[optB88-vdW//r2SCAN+rVV10] clean (110) surface of molybdenum, reaction tBuCOOH → C5H9O2* + H* (by C-H scission; tBuCOOH = pivalic acid), 1.12 nm² periodic slab model (remark: not checked against measurements): reaction energy to the adsorbed products relative to the separated reactants (annealed surface) = -1.75 eV